{"formula": "kesterite CZTSe", "case": "+1.5% biaxial strain in the (001) plane", "xc": "PBEsol", "lattice strain perpendicular to the (001) planes [%]": -1.924}
{"formula": "SiGe₂N₄", "sg": "I4̄2d, No. 122", "case": "-1% biaxial strain in the (001) plane", "xc": "PBEsol", "lattice strain perpendicular to the (001) planes [%]": 1.129}
{"formula": "WRuO4", "sg": "P-421m", "case": "+2% biaxial strain in the (001) plane", "xc": "PBEsol", "lattice strain perpendicular to the (001) planes [%]": -1.955}
{"formula": "WMoO₆", "sg": "P4cc, No. 103", "case": "-1% biaxial strain in the (001) plane", "xc": "PBEsol", "lattice strain perpendicular to the (001) planes [%]": 0.384}
{"formula": "antiferrodistortive strontium titanate", "case": "-1.5% biaxial strain in the (001) plane", "xc": "PBEsol", "lattice strain perpendicular to the (001) planes [%]": 1.111}
{"formula": "CsAg₂In₂As₃", "sg": "P4̄m2, No. 115", "case": "-0.75% biaxial strain in the (001) plane", "xc": "PBEsol", "lattice strain perpendicular to the (001) planes [%]": 0.691}
{"formula": "cristobalite-type boron phosphate", "case": "-3% biaxial strain in the (001) plane", "xc": "PBE", "lattice strain perpendicular to the (001) planes [%]": 1.691}
{"formula": "Ru₈CuAl₇", "sg": "I4/mmm, No. 139", "case": "+1% biaxial strain in the (001) plane", "xc": "r2SCAN", "lattice strain perpendicular to the (001) planes [%]": -0.943}
{"formula": "Ta4C5", "sg": "I4/m", "case": "+2% biaxial strain in the (001) plane", "xc": "PBE", "lattice strain perpendicular to the (001) planes [%]": -0.979}
{"formula": "NaPd₃", "sg": "I4/mmm, No. 139", "case": "+2% biaxial strain in the (001) plane", "xc": "PBEsol", "lattice strain perpendicular to the (001) planes [%]": -2.756}
{"formula": "defect chalcopyrite zinc gallium selenide", "sg": "I4̄, No. 82", "case": "+1% biaxial strain in the (001) plane", "xc": "PBEsol", "lattice strain perpendicular to the (001) planes [%]": -0.984}
{"formula": "Ta₂Se₈I", "sg": "I422, No. 97", "case": "-1.6% biaxial strain in the (001) plane", "xc": "PBE", "lattice strain perpendicular to the (001) planes [%]": 0.175}
{"formula": "Ga₄AlAs₅", "sg": "I4̄, No. 82", "case": "-0.8% biaxial strain in the (001) plane", "xc": "PBEsol", "lattice strain perpendicular to the (001) planes [%]": 0.759}
{"formula": "Nb4CN2", "sg": "I4/mmm", "case": "-1.5% biaxial strain in the (001) plane", "xc": "r2SCAN", "lattice strain perpendicular to the (001) planes [%]": 0.818}
{"formula": "Pb₂AlTaO₆", "sg": "P4/mmm, No. 123", "case": "-0.5% biaxial strain in the (001) plane", "xc": "PBE", "lattice strain perpendicular to the (001) planes [%]": 0.428}
{"formula": "Mn₃FeNi₁₂", "sg": "P4/mmm, No. 123", "case": "+3% biaxial strain in the (001) plane", "xc": "LDA", "lattice strain perpendicular to the (001) planes [%]": -3.636}
{"formula": "Co₂Pt₃Si₁₀", "sg": "I4/mmm, No. 139", "case": "+1.2% biaxial strain in the (001) plane", "xc": "r2SCAN", "lattice strain perpendicular to the (001) planes [%]": -1.456}
{"formula": "Ba₃ZrSn₂O₉", "sg": "P4/mmm, No. 123", "case": "+1.2% biaxial strain in the (001) plane", "xc": "PBE", "lattice strain perpendicular to the (001) planes [%]": -0.673}
{"formula": "BaCaCr₂O₆", "sg": "P4/mmm, No. 123", "case": "-1% biaxial strain in the (001) plane", "xc": "PBEsol", "remark": "not the ground state", "lattice strain perpendicular to the (001) planes [%]": 1.367}
{"formula": "Li₄NbO₄", "sg": "I4/m, No. 87", "case": "+2% biaxial strain in the (001) plane", "xc": "PBEsol", "lattice strain perpendicular to the (001) planes [%]": -1.552}
{"formula": "hafnium oxide", "sg": "P4₂/nmc, No. 137", "case": "-1% biaxial strain in the (001) plane", "xc": "PBE", "lattice strain perpendicular to the (001) planes [%]": 0.447}
{"formula": "InAlP2", "sg": "P-4m2", "case": "+1% biaxial strain in the (001) plane", "xc": "PBEsol", "lattice strain perpendicular to the (001) planes [%]": -1.121}
{"formula": "TiNiCuAl", "sg": "P4mm, No. 99", "case": "-1.2% biaxial strain in the (001) plane", "xc": "PBE", "lattice strain perpendicular to the (001) planes [%]": 1.702}
{"formula": "Rb₃Na₂Br₅", "sg": "I4/mmm, No. 139", "case": "+4.5% biaxial strain in the (001) plane", "xc": "PBE", "lattice strain perpendicular to the (001) planes [%]": -1.512}
{"formula": "rutile nickel fluoride", "sg": "P4₂/mnm, No. 136", "case": "+1.2% biaxial strain in the (001) plane", "xc": "PBEsol", "lattice strain perpendicular to the (001) planes [%]": -1.107}
{"formula": "Zr3GeO8", "sg": "I-42m", "case": "+0.8% biaxial strain in the (001) plane", "xc": "PBEsol", "lattice strain perpendicular to the (001) planes [%]": -0.534}
{"formula": "PdAuAg6", "sg": "P4/mmm", "case": "-0.8% biaxial strain in the (001) plane", "xc": "r2SCAN", "lattice strain perpendicular to the (001) planes [%]": 1.186}
{"formula": "TiWAl₆", "sg": "P4/mmm, No. 123", "case": "-0.8% biaxial strain in the (001) plane", "xc": "PBE", "lattice strain perpendicular to the (001) planes [%]": 0.328}
{"formula": "monoclinic silver orthovanadate", "case": "-0.75% biaxial strain in the (001) plane", "xc": "r2SCAN", "lattice strain perpendicular to the (001) planes [%]": 0.824}
{"formula": "Ag₆InSn", "sg": "P4/mmm, No. 123", "case": "+2% biaxial strain in the (001) plane", "xc": "LDA", "lattice strain perpendicular to the (001) planes [%]": -3.259}
{"formula": "TiAuCu2", "sg": "P4/mmm", "case": "-1% biaxial strain in the (001) plane", "xc": "PBEsol", "lattice strain perpendicular to the (001) planes [%]": 1.426}
{"formula": "KGdIr₂Se₆", "sg": "P4/mmm, No. 123", "case": "+1.2% biaxial strain in the (001) plane", "xc": "PBE", "lattice strain perpendicular to the (001) planes [%]": -1.101}